tetragonal BaSrCa2Bi2O [I4mm, tetragonal] was studied in BLYP, where its single-crystal elastic constant C13 equals 17.73 GPa, its single-crystal elastic constant C33 equals 38.02 GPa, its single-crystal elastic constant C44 equals 19.18 GPa, its Poisson's ratio (Voigt–Reuss–Hill average) equals 0.217, its polycrystalline P-wave velocity equals 3.343 km/s and its aggregate shear-wave velocity VS equals 2.010 km/s.

Within DFT (PBEsol), tetragonal Mg2PbSiAs4 [I-4, tetragonal] is found to have a single-crystal elastic constant C13 of 44.20 GPa, a single-crystal elastic constant C33 of 65.60 GPa, a single-crystal elastic constant C44 of 31.22 GPa, a Poisson's ratio (Voigt–Reuss–Hill average) of 0.318, a polycrystalline P-wave velocity of 4.198 km/s and an aggregate shear-wave velocity VS of 2.167 km/s.

hexagonal LiBa2AgAs2 [P-6m2, hexagonal] was studied in DFT (PBEsol), where its single-crystal elastic constant C13 equals 26.33 GPa, its single-crystal elastic constant C33 equals 63.73 GPa, its single-crystal elastic constant C44 equals 30.41 GPa, its Poisson's ratio (Voigt–Reuss–Hill average) equals 0.223, its polycrystalline P-wave velocity equals 3.954 km/s and its aggregate shear-wave velocity VS equals 2.361 km/s.

hexagonal MnCo [P-6m2, hexagonal] was studied in DFT (r2SCAN), where its single-crystal elastic constant C13 equals 166.9 GPa, its single-crystal elastic constant C33 equals 581.9 GPa, its single-crystal elastic constant C44 equals 152.5 GPa, its Poisson's ratio (Voigt–Reuss–Hill average) equals 0.289, its polycrystalline P-wave velocity equals 7.317 km/s and its aggregate shear-wave velocity VS equals 3.988 km/s.

trigonal RbSnAs [P3m1, trigonal] was studied in DFT (PBEsol), where its single-crystal elastic constant C13 equals 15.52 GPa, its single-crystal elastic constant C33 equals 39.78 GPa, its single-crystal elastic constant C44 equals 14.10 GPa, its Poisson's ratio (Voigt–Reuss–Hill average) equals 0.266, its polycrystalline P-wave velocity equals 3.168 km/s and its aggregate shear-wave velocity VS equals 1.789 km/s.

Within DFT (PBEsol), trigonal BaCe2Se3 [P-3m1, trigonal] is found to have a single-crystal elastic constant C13 of 46.77 GPa, a single-crystal elastic constant C33 of 91.97 GPa, a single-crystal elastic constant C44 of 56.37 GPa, a largest local magnetic moment (spin contribution) of 0.828 Bohr magnetons, a Poisson's ratio (Voigt–Reuss–Hill average) of 0.259 and a polycrystalline P-wave velocity of 4.017 km/s.

BaZnSi [P-6m2] was studied in DFT (PBEsol), where its single-crystal elastic constant C13 equals 23.94 GPa, its single-crystal elastic constant C33 equals 83.22 GPa, its single-crystal elastic constant C44 equals 29.91 GPa, its directionally averaged bare plasma frequency equals 1.761 eV, its ħω_p,ab equals 2.027 eV and its unscreened plasma frequency along c equals 1.040 eV.

Within DFT (r2SCAN), TbRu2B2 [I4/mmm] is found to have a single-crystal elastic constant C13 of 66.01 GPa, a single-crystal elastic constant C33 of 168.1 GPa, a single-crystal elastic constant C44 of 21.61 GPa, a largest local magnetic moment (spin contribution) of 5.980 Bohr magnetons, a Poisson's ratio (Voigt–Reuss–Hill average) of 0.317 and a polycrystalline P-wave velocity of 4.778 km/s.

rhombohedral Sr2Sc [R-3m, rhombohedral] was studied in hybrid DFT (HSE06), where its single-crystal elastic constant C13 equals 12.01 GPa, its single-crystal elastic constant C33 equals 27.39 GPa, its single-crystal elastic constant C44 equals 7.59 GPa, its Poisson's ratio (Voigt–Reuss–Hill average) equals 0.339, its polycrystalline P-wave velocity equals 2.982 km/s and its aggregate shear-wave velocity VS equals 1.472 km/s.

AgCdAsO4 [I-4] was studied in DFT (PBEsol), where its single-crystal elastic constant C13 equals 26.25 GPa, its single-crystal elastic constant C33 equals 37.97 GPa, its single-crystal elastic constant C44 equals 8.59 GPa and its Poisson's ratio (Voigt–Reuss–Hill average) equals 0.390.

Al2CS [P-4m2] was studied in DFT (PBEsol), where its single-crystal elastic constant C13 equals 82.50 GPa, its single-crystal elastic constant C33 equals 188.4 GPa, its single-crystal elastic constant C44 equals 82.38 GPa, its Poisson's ratio (Voigt–Reuss–Hill average) equals 0.263, its polycrystalline P-wave velocity equals 8.779 km/s and its aggregate shear-wave velocity VS equals 4.979 km/s.

Within DFT (r2SCAN), trigonal CaMg2PAs [P3m1, trigonal] is found to have a single-crystal elastic constant C13 of 27.83 GPa, a single-crystal elastic constant C33 of 102.3 GPa, a single-crystal elastic constant C44 of 46.69 GPa, a Poisson's ratio (Voigt–Reuss–Hill average) of 0.203, a polycrystalline P-wave velocity of 6.351 km/s and an aggregate shear-wave velocity VS of 3.876 km/s.